Calculated properties

Ir-Rh-Al compound IrRhAl₄ [C2/m]
functional: r²SCAN+SOC
heat of formation: -0.82 eV per atom